SrLaAg2Ge2 [P-3m1, trigonal] / EV93 / density of states within about 0.2 eV of the Fermi energy 0.579 states/eV per atom
Zr2NiP2(11-20) surface [P6_3/mmc, hexagonal], 5.6-Å-thick slab / r2SCAN+rVV10 / density of states within about 0.2 eV of the Fermi energy 0.545 states/eV per atom
PdNiSn2 [P-3m1], (10-10) surface, 13.9 Å film / HSE06 hybrid DFT / density of states within about 0.2 eV of the Fermi energy 0.396 states/eV per atom
D019 WIr3 / DFT (PBEsol) / density of states within about 0.2 eV of the Fermi energy 0.520 states/eV per atom
MoPt5(10-10) surface [P-62m, hexagonal], 16.6-Å-thick slab / r2SCAN meta-GGA / density of states within about 0.2 eV of the Fermi energy 1.087 states/eV per atom
Y2PdSe(11-20) surface [R-3m, rhombohedral], 5.9-Å-thick slab / r2SCAN meta-GGA / density of states within about 0.2 eV of the Fermi energy 0.443 states/eV per atom
Zr3Rh2PdAl3 [P-62m, hexagonal] / r2SCAN+SOC / density of states within about 0.2 eV of the Fermi energy 0.445 states/eV per atom
CrCo5(100) surface [C2/m, monoclinic], 14.7-Å-thick slab / DFT (PBEsol) (remark: doubtful) / density of states within about 0.2 eV of the Fermi energy 1.390 states/eV per atom / spin polarization near the Fermi level -40.90 % / largest on-site spin moment 1.384 Bohr magnetons
Pd3Zn2Al2(0001) surface [R-3m, rhombohedral], 13.6-Å-thick slab / DFT (PBEsol) / density of states within about 0.2 eV of the Fermi energy 0.348 states/eV per atom
HfNbSn(100) surface [I4/mmm, tetragonal], 8.0-Å-thick slab / r2SCAN-L / density of states within about 0.2 eV of the Fermi energy 1.210 states/eV per atom
La4In2O(100) surface [I4/mmm, tetragonal], 4.9-Å-thick slab / HSE03 / density of states within about 0.2 eV of the Fermi energy 0.837 states/eV per atom
Pd3AuBi2Sb6(0001) surface [R-3, rhombohedral], 11.1-Å-thick slab / DFT (PBEsol) / density of states within about 0.2 eV of the Fermi energy 0.479 states/eV per atom